At the DFT-r2SCAN level, orthorhombic Ba4SrCaN2Bi2 in #65 shows an energy of mixing from Ba2SrNBi and Ba2CaNBi in the P4/mmm structure of -2.922 meV/atom.